r2SCAN+SOC run on MgAu8Ga2 [#2], neutral antisite Ga on the Au sublattice (site 4 of 4), 33-atom supercell finished: average DOS within approximately ±0.4 eV of the Fermi level = 0.266 states/eV per atom
HSE06 run on (110)-oriented Sc3TiIr4 surface [#123], slab thickness = 6.6 Å finished: E_vac − E_F = 4.29 eV
r²SCAN run on FrGaP [Immm], (100) surface, 3.9 Å film finished: electron affinity χ = 1.89 eV
PBEsol run on (100)-oriented Li3UO4 surface [#139], slab thickness = 6.7 Å (remark: doubtful) finished: E_vac − E_F = 2.07 eV